DFT results

## hexagonal YTa$_{7}$O$_{19}$ (yttrium heptatantalate) in P-6c2
r2SCAN results
crystallographic density D$_{x}$: 8.29 g/cm^3
formation energy ΔE$_{cp}$ relative to the most competing phases: -4 meV per atom
cohesion energy: 7.41 eV atom⁻¹

## RbCdAs in P4/nmm
an optimally tuned hybrid (PBE-based, with a spin-orbit correction) results
calculated direct–fundamental bandgap difference (optimally tuned hybrid functional): 0.06 eV

## (110)-oriented tetragonal Ga1 In4 Mg3 surface in I4/mmm
r2SCAN results
workfunction: 3.9 eV

## Au2Ti7N6 in P-3m1
PBEsol results
average volume per atom: 11 Å^3/atom

## ScCu3 in Pmmn
r2SCAN results
E$_{form}$: -0.2 eV atom⁻¹

## orthorhombic Be2 Te2 Ti1 Zr1 in Amm2
r2SCAN+rVV10 results
E$_{form}$: -0.6 eV atom⁻¹

## Sr9Y2Bi2Se9 in C2/m
HSE06 results
calculated E$_{gap}$: 1.6 eV

## hexagonal Ti (titanium) in P6/mmm
r2SCAN results
crystallographic density D$_{x}$: 4.64 g/cm^3
formation energy ΔE$_{cp}$ relative to the most competing phases: -1 meV per atom
cohesion energy: 4.69 eV atom⁻¹
electronic DOS g(E$_{F}$): 0.72 per eV per atom
measured: Ti (phase not stated): density 4510 kg/m³ (100 K); Ti (α (hcp), P63/mmc): cohesive energy 4.85 eV per atom

## tetragonal Nb$_{3}$Sn (niobium stannide) in P4/mmm
r2SCAN results
crystallographic density D$_{x}$: 8.46 g/cm^3
cohesion energy: 5.60 eV atom⁻¹
electronic DOS g(E$_{F}$): 0.811 per eV per atom
measured: Nb3Sn (Pm-3n): density 8.91 g/cm³ (x-ray lattice parameters)

## trigonal Ca1 O3 Sr2 in P-3m1
r2SCAN+rVV10 results
E$_{form}$: -3.1 eV atom⁻¹

## trigonal Lu1 Ni4 in P3$_{1}$12
r2SCAN results
bulk modulus B: 164 GPa

## AgCuHgGeS4 in I-4, Ni on Cu's site
the study of a defect (r2SCAN, along one configuration coordinate) results
defect electron-phonon coupling strength (Huang-Rhys S): 7.6
room-temperature linewidth of the acceptor emission band: 0.23 eV

## (221)-oriented monoclinic Ca1 Li3 N4 Si1 Y1 surface in C2/m
r2SCAN results
ionization energy: 3.2 eV

## PbO2 in Pa-3
HSE06 results
calculated E$_{gap}$: 2.2 eV
measured: PbO2 (β, P42/mnm): optical gap 1.7 eV

## monoclinic Ge2 Se1 Te1 in P2$_{1}$/m
optB86b-vdW results
crystallographic density D$_{x}$: 5.83 g/cm^3
formation energy ΔE$_{cp}$ relative to the most competing phases: 30 meV per atom

## Th4CN3 in R-3m
r2SCAN results
average volume per atom: 18 Å^3/atom

## Cu2B2O5 in P-1
r2SCAN+U+rVV10 results
maximum on-site magnetic moment: 0.75 Bohr magnetons
magnetization: 0.00 T
lowest energy among non-FM spin configurations, referenced to FM: -6 meV per magnetic atom

## trigonal B3 Be12 C9 Ge1 N3 Si8 in P31m
r2SCAN results
E$_{form}$: -0.3 eV atom⁻¹

## MgZn2O3 in Cmc21, gap: HSE06, wavelength: 589, thickness: 500
r2SCAN with independent particles and HSE06's gap results
spread in the absorption edge across light polarizations: 0.03 eV
absorption coefficient at 589 nm: 0.00 per μm
photovoltaic efficiency limit for an absorber thickness of 500 nm: 1.5 %
ε$_{∞}$ (IPA): 3.30
Abbe no.: 22.6

## (102)-oriented orthorhombic H1 Li23 N8 surface in Pmn2$_{1}$
r2SCAN results
surface energy per unit area: 0.8 J m-2

## TlHo2(AsO4)3 in I41/a
r2SCAN+rVV10 results
CB to CB+1 separation ΔE at the CBM k-point: 0.49 eV
minimum VB1–VB2 splitting over states near the VBM: 0.00 eV
hole effective mass in the lightest direction: 3.27 m_e
splitting between the spin-up and spin-down valence band maxima: 0.00 eV
splitting between the top two valence bands at the VBM: 0.00 eV

## (001)-oriented orthorhombic B4 Si1 W4 surface in Immm
r2SCAN results
surface energy per unit area: 1.0 J m-2

## rhombohedral Ge2 Os5 Ti3 in R-3m, O at an interstitial site
BEEF-vdW results
remark: in a cell of 30 atoms, may include the filling of a band
E$_{b}$ of one added O atom: 0.17 eV

## Fe3CoAlSi3 in R3, (10-11) surface
r2SCAN results
surface energy per unit area: 2.1 J m-2